First-principles data

nitrogen dangling bond with two Si neighbours and one Ga neighbour plus an added F atom, near the interface of Si3N4 grown on the polar faces of Al0.25Ga0.75N, amorphous Si3N4 on Al0.25Ga0.75N(0001) (metal polarity), interface 1, 1.1 Å into the Si3N4 by HSE06 (remark: one site in one model; a metastable level; a lower structure may be missing; the passivant doesn't stay bonded at the defect; the defect moves or rebonds away from this site; the carrier is trapped on other atoms nearby; this method missed its lab check) => E(+1/-1) − E_V, with E_V of Al0.25Ga0.75N 1.07 eV
near-interface Al vacancy in Al2O3/Al0.25Ga0.75N(0001), 0.8 Å into the Al0.25Ga0.75N from interface 1 (Ga-face (0001) Al0.25Ga0.75N against Al2O3), site bonded to 3 N + 1 O by TASK (remark: one site in one model; a metastable level in HSE06; a broken-symmetry spin state; the same calculation in HSE06 missed its lab check) => E(0/-1) − E_V, with E_V of Al0.25Ga0.75N 0.57 eV
N dangling bond backed by two Al and one Ga, with the N replaced by Se, near the SiO2/polar Al0.25Ga0.75N interfaces, 1.0 Å deep in Al0.25Ga0.75N, interface 2, N-face (000-1) Al0.25Ga0.75N/SiO2 by HISS (remark: one site in one model; includes a wider rearrangement of the stack; its depth differs with its charge; the same calculation in HSE06 missed its lab check) => E(+2/0) − E_V, with E_V of Al0.25Ga0.75N 0.71 eV